First-principles data

DFT (PBE) run on ordered Cs₀.₂₅K₀.₇₅HgSb [P2/m, No. 10], +1.5% uniaxial strain along [100] finished: lattice constant a = 8.640 Å, lattice constant b = 4.863 Å, lattice constant c = 10.91 Å, density = 5.577 g/cm³, mean distance to the nearest neighbour = 3.181 Å, shortest distance from Hg to its first shell of neighbours = 2.819 Å
WC run on ordered Sn₀.₅Ge₁.₅Pb [I4̄m2, No. 119] (remark: doubtful: it includes the strain energy of another functional's geometry) finished: formation energy = 0.20 eV per atom
DFT (PBEsol) run on PtNi [R3̄m, No. 166], -1.2% uniaxial strain along [0001] finished: volume = 12.9 Å³ per atom
DFT (PBE) run on ordered Fe₂Ga₀.₅Al₀.₅B₂ [Cmmm, No. 65], spins ferromagnetic finished: density of states within about 0.2 eV of the Fermi level = 0.374 states/eV per atom, spin polarisation near the Fermi level = -1.62 %, largest spin moment on one atom = 1.375 μB
r2SCAN meta-GGA run on ordered Hg₀.₅Zn₀.₅S₀.₅Te₀.₅ [P3m1, No. 156], +1.5% biaxial strain in the (0001) plane, other dimensions held finished: mean distance to the nearest neighbour = 2.552 Å, shortest distance from Hg to its first shell of neighbours = 2.572 Å, longest distance from Hg to its first shell of neighbours = 2.842 Å
PET-OMat-S (machine-learned potential) run on ordered InP₀.₆As₀.₄ [R3m, No. 160] finished: shear modulus (Hill average) = 28.95 GPa, Young's modulus (Hill average) = 73.58 GPa, elastic constant C11 = 97.70 GPa, elastic constant C12 = 34.62 GPa, elastic constant C13 = 27.65 GPa, elastic constant C33 = 105.8 GPa
PBE0@PBE run on ordered Rb₀.₅Li₀.₅HO [Pm, No. 6] finished: theoretical band gap = 5.51 eV
DFT (PBE) run on NiV₂B [I4̄, No. 82] finished: magnetic moment = 0.00 μB per atom
r2SCAN+rVV10 run on SnMoS4 [P-6m2], -2.4% biaxial strain in the (0001) plane finished: volume = 19.4 Å³ per atom
DFT (PBE) run on ordered W₀.₅Mo₀.₅S₂, 2D form finished: electron affinity = 4.14 eV
WC run on Cd₃Mg₃SeTe₅ [P3m1, No. 156] finished: theoretical smallest direct gap = 1.052 eV
DFT-LDA run on PdCo₂ [P3̄m1, No. 164], +1.5% biaxial strain in the (0001) plane finished: magnetic moment = 1.22 μB per atom
PET-OMat-S (machine-learned potential) run on CdSiN₂ [R3m, No. 160] finished: lowest optical phonon at the zone centre (negative if imaginary) = 112.9 cm⁻¹
r2SCAN meta-GGA run on V₃S₄ [P6₃/m, No. 176] finished: theoretical band gap = 0.00 eV
PBE+U run on VMgNa₂F₇ [Imma, No. 74] finished: largest spin moment on one atom = 1.900 μB
PET-OMat-S (machine-learned potential) run on WTe₂, 2D form (remark: without LO-TO splitting) finished: highest zone-center phonon = 242 cm⁻¹